DFT results

Q: What does HSE06 hybrid DFT give for a Ga-on-N antisite defect (Ga$_{N}$) in GaN (charge 0, spin 1, about C3v symmetry, nucleus: Ga with 4 N at 1.93 to 1.96 Å, 4.98 Å from the atom with the most spin, mean of 6 alike)?
A: The ⁶⁹Ga nuclear quadrupole coupling eQV_zz/h is -5.78 MHz, the η is 0.46, the net spin within the atom's Voronoi cell is 0.009 electrons, the l = 0 projected spin population in the atom's PAW sphere is 0.003 electrons, the net p-electron spin within the atom's projector augmented-wave sphere is 0.005 electrons and the d-projected spin magnetization within the atom's PAW sphere is 0.002 electrons.